1. gaseous Pt(OH)(Me-amd)⁻, doublet, rearranged, anion of: (N,N'-dimethylacetamidinato)(hydroxo)platinum: ωB97X-D3(BJ) Pt partial atomic charge (Hirshfeld) -0.05 e, Hirshfeld spin on Pt 0.71